DFT results

| crystal | symmetry | system | functional | ΔHf [eV/atom] |
|---|---|---|---|---|
| BaGe2 | P-3m1 | - | SevenNet-l3i5 (machine-learned potential) | -0.53 |
| RuB2 | Pmmn | - | PBEsol | -0.32 |
| ScInTeSe | Pm | 1 + 1 superlattice | PET-OMat-S (machine-learned potential) | -1.02 |
| AgCdInS3 | Cm | - | PET-OMat-S (machine-learned potential) | -0.50 |
| Zr2Mn2GaGeC2 | P3m1 | 2 + 2 superlattice | PET-OMat-S (machine-learned potential) | -0.40 |
| MgLaNdCoCd | Pmmm | SL with (m, n) = (1, 1) | PET-OMat-S (machine-learned potential) | -0.12 |
| ZrTiNb4Cd2 | Pmmm | SL with (m, n) = (2, 2) | r²SCAN | 0.10 |
| Ba3SrCa4Sn2Si2 | Pm | SL with (m, n) = (1, 1) | PET-OMat-S (machine-learned potential) | -0.54 |